DFT results

Y3Rh2Sn3 (Cmcm) by r²SCAN => reflectance trough wavelength 630 nm, dip reflectance 42 %
tetragonal Cu₂AgLiCl₄ (No. 121) by r²SCAN => m_e* (DOS) 0.37 mₑ, effective density of states for electrons at T = 300 K 5.7e+18 cm^-3, energy separation to the next conduction band 2.49 eV, effective mass of a hole (m*_h) 3.3 mₑ, DOS effective mass m*_DOS (holes) 7.1 mₑ, effective valence band density of states (300 K) 4.7e+20 cm^-3